DFT (r2SCAN) gives the (01-13) surface of AlSiCN [P3m1] (remark: may be polar) a surface formation energy of 3.0 J/m2.
the Boltzmann equation for a metal (on r2SCAN's electron-phonon coupling, with PBEsol's spin-orbit correction) gives Ni2ThSi2 [I4/mmm] (spin-orbit: if heavy) a resistivity due to phonon scattering at 300 K, calculated with the r2SCAN functional and any correction for spin-orbit interaction of 18.63 micro-ohm cm, an electrical resistivity due to phonon scattering at 300 K in the direction of highest conductivity (r²SCAN plus any spin-orbit coupling correction) of 12.31 micro-ohm cm, a resistivity along the most resistive direction divided by that along the least resistive (r²SCAN, any spin-orbit correction included) of 2.04, an electron λ_mfp (300 K, r2SCAN, any SOC correction applied) of 7.3 nm, a Drude relaxation time at 300 K of 11.7 fs and a r2SCAN resistivity of a square wire of width 8 nm at 300 K, including any spin-orbit correction of 21.7 micro-ohm cm.